DFT results

Q: What does AK13 give for LuAlTa2O8 [#3]?
A: The onset of strong absorption (10 per μm) is 4.814 eV, the reflectance at 589 nm is 12.93 %, the refractive index at 589 nm is 2.123, the extinction coefficient at 589 nm is 0.000, the refractive index at 193 nm is 1.884 and the extinction coefficient at 193 nm is 1.125.